Simulation summary

When YScInN3 (space group #63) is calculated with revPBE (remark: doubtful: it includes the strain energy of another functional's geometry), the energy relative to the I4mm ordering is -4.764 meV per atom.
We ran LAK on In4SbBi3 (space group #51) (ordered Pmma structure with 25% unlike-atom pairs) (remark: doubtful: it includes the strain energy of another functional's geometry) and found that its energy relative to the I4mm ordering is -1.133 meV per atom.